## Cu₂PO₄ in P1̄, triclinic
DFT-r2SCAN results
Cu 3d PDOS per atom integrated over occupied states: 9.4
normalized first moment of the occupied Cu 3d projected density of states about EF: -2.16 eV
P 3p PDOS per atom integrated over occupied states: 1.1
normalized first moment of the occupied P 3p projected density of states about EF: -7.50 eV
O 2p PDOS per atom integrated over occupied states: 5.1
normalized first moment of the occupied O 2p projected density of states about EF: -5.40 eV

## Al₂Zn₁₅Zr₂ in R3̄m, rhombohedral
DFT-r2SCAN results
average Zr Bader charge: 1.40 e
average Zn Bader charge: -0.25 e
average Al Bader charge: 0.46 e

## Cu₂Pd₃Ti₄ in C2/m, monoclinic
DFT-r2SCAN results
copper electric field gradient (Vzz): -0.80 ×10²¹ V/m²
asymmetry parameter of the electric field gradient at Cu: 0.07
magnitude of the Cu quadrupole coupling constant: 4.26 MHz
highest ν_NQR(Cu): 2.13 MHz

## Pt₅Co₂₄ in I4̄3m, cubic
DFT-r2SCAN results
bulk modulus: 223 GPa

## Sr₄O₄Se₃ in Pm, monoclinic
DFT-r2SCAN results
band gap pressure coefficient: 32.0 meV/GPa
computed slope of Eg versus the natural logarithm of volume: -1.61 eV
computed rate of change of the minimum vertical gap with the natural logarithm of volume: -1.78 eV
bulk modulus: 50.3 GPa

## SrPd4Sb12 in Im-3
r2SCAN+rVV10 results
volume per atom: 25.5 Å³ per atom

## Al₂Ga₂ScSr in P3̄m1, trigonal
DFT-r2SCAN results
closest Ga–Al contact distance: 2.53 angstrom
closest Sc–Al contact distance: 2.97 angstrom
closest Sr–Ga contact distance: 3.42 angstrom

## GaCoTh in P6̄2m, hexagonal
DFT-r2SCAN results
closest Co–Ga contact distance: 2.55 angstrom
closest Th–Co contact distance: 2.88 angstrom

## Mo₂GdFrO₈ in P2/c, monoclinic
r2SCAN+U results
mh* along c: 2.3 m0
hole effective mass along b: 3.5 m0
mh* normal to the bc plane: 46 m0

## AlGa₂La₃ in P4/mmm, tetragonal
DFT-r2SCAN results
unscreened Drude plasma energy: 3.40 eV
smallest principal Drude plasma energy ħω_p: 3.14 eV
energy of the lowest-lying plasmon: 12.37 eV
onset of interband transitions: 0.39 eV
localised surface plasmon Q factor (−ε1/ε2) for 633 nm light: 0.14
absorptance averaged over the solar spectrum in the opaque limit: 37 %

## C₄H₆N₆O₅ in P2₁, monoclinic
r2SCAN+rVV10 shifted to the HSE06 gap results
energy at which direct absorption first reaches 1 per micrometre: 3.35 eV
computed absorption edge offset above Eg: 0.00 eV
energy at which direct absorption first reaches 10 per micrometre: 3.38 eV
absorption coefficient at 589 nm from direct transitions: 0.00 per μm
ideal solar cell efficiency η (thickness L = 0.5 μm, direct absorption): 1.9 %

## Zn₃NiSc₂ in R3̄m, rhombohedral
DFT-r2SCAN results
real part of the dielectric function at 633 nm: -4.6
imaginary part of the dielectric constant at a wavelength of 633 nm: 17